monoclinic AgCdGaTe2Se (space group Cc, monoclinic) was studied in r2SCAN meta-GGA, where its energy of mixing from AgCdGaTe3 and AgCdGaSe3 in the Cc structure equals -2.153 meV/atom.